reaction Co(tmeda)Cl2* → Co(tmeda)Cl* + Cl* on Co/Si-terminated CoSi(100) precovered with 2.6 N(CH3)2 per nm², 1.56 nm² cell, tmeda: tetramethylethylenediamine by r2SCAN+rVV10//rev-vdW-DF2 (remark: the same calculation in rev-vdW-DF2 missed its lab check on clean surfaces' barriers; the energy of spin polarization is rev-vdW-DF2's; any barrier to entering the layer is left out; no saddle was found on the path; the slab's lower magnetic state isn't used) → Ea,app along the proposed path (gas-phase reactant as reference) -1.34 eV
Al(CH3)2Cl* → Al(CH3)Cl* + CH3* on Ta-precovered, Al-terminated Al3Ta(110) (17.9 Ta/nm²), 1.4 nm² of surface per periodic cell by rev-vdW-DF2 (remark: this method missed its lab check on clean surfaces' barriers; no saddle, as the path falls straight to the products; further bonds break past the saddle) → Ea,app along the proposed path (gas-phase reactant as reference) -3.51 eV
step O3* → O2* + O* on TMM-precovered Ru(10-15) (2.2 TMM/nm²), 1.35 nm² cell, tmm: trimethylenemethane by RPBE//rev-vdW-DF2 (remark: the layer has a lower arrangement that the search missed; the layer rearranges into a higher form than its reference, and a lower one may exist; the search may have missed a lower arrangement of the layer; the barrier may be far too high, as the top wasn't joined to the reactant; any barrier to entering the layer is left out; no saddle, as the path falls straight to the products; further bonds break past the saddle) → Ea,app along the proposed path (gas-phase reactant as reference) -2.58 eV
surface step Al(C2H5)3(ads) → Al(C2H5)2(ads) + C2H5(ads) on Al/Co-terminated CoAl(110) with a preadsorbed CH2CHCH2 coverage of 2.2 nm⁻², 0.91 nm² of surface per periodic cell by optB88-vdW//rev-vdW-DF2 (remark: the same calculation in rev-vdW-DF2 missed its lab check on clean surfaces' barriers; no saddle, as the path falls straight to the products) → Ea,app along the proposed path (gas-phase reactant as reference) -1.01 eV
the reaction SiCl4* → SiCl3* + Cl* on Mo(111) by optB88-vdW//rev-vdW-DF2 (remark: the same calculation in rev-vdW-DF2 missed its lab check; it probably has a faster way to split; no saddle, as the path falls straight to the products; a reactant or product has no intact minimum; further bonds break past the saddle) → Ea,app along the proposed path (gas-phase reactant as reference) -1.16 eV
reaction SiH2Cl2* → SiHCl2* + H* on Ru/Si-terminated CsCl-type RuSi(110) with 16.5 Ru per nm² preadsorbed, 0.97 nm² of surface per periodic cell by r2SCAN+rVV10//rev-vdW-DF2 (remark: the same calculation in rev-vdW-DF2 missed its lab check on clean surfaces' barriers; the surface itself rearranges; the program warned about an electronic state; no saddle was found on the path; further bonds break past the saddle) → Ea,app along the proposed path (gas-phase reactant as reference) -1.06 eV
decomposition of the HCl adsorbate to Cl and H adatoms on rhodium (100) by r2SCAN+rVV10//rev-vdW-DF2 (remark: the same calculation in rev-vdW-DF2 missed its lab check; no saddle, as the path falls straight to the products; a reactant or product has no intact minimum) → Ea,app along the proposed path (gas-phase reactant as reference) -0.37 eV
SiClI3* dissociation to SiClI2* and I* on NiSi(010) with mixed Ni/Si termination (indexed with b < a < c) by r2SCAN+rVV10//rev-vdW-DF2 (remark: the same calculation in rev-vdW-DF2 missed its lab check; it probably has a faster way to split; no saddle, as the path falls straight to the products; a reactant or product has no intact minimum) → Ea,app along the proposed path (gas-phase reactant as reference) -1.44 eV
the reaction Mo((CH3)3CN)2(N(CH3)2)2* → Mo((CH3)3CN)2(N(CH3)2)* + N(CH3)2* on Si-terminated tetragonal MoSi2(112) precovered with 19.4 Mo per nm², 1.65 nm² cell by optB88-vdW//rev-vdW-DF2 (remark: the same calculation in rev-vdW-DF2 missed its lab check on clean surfaces' barriers; no saddle, as the path falls straight to the products; the top lies below the separated reactants or products) → Ea,app along the proposed path (gas-phase reactant as reference) -6.08 eV
the reaction Al(CH3CH(CH2)CH3)2(EtCp)* → Al(CH3CH(CH2)CH3)(EtCp)* + CH3CH(CH2)CH3* on Al-terminated NiAl(100) by r2SCAN+rVV10//rev-vdW-DF2 (remark: the same calculation in rev-vdW-DF2 missed its lab check; no saddle was found on the path) → Ea,app along the proposed path (gas-phase reactant as reference) -2.90 eV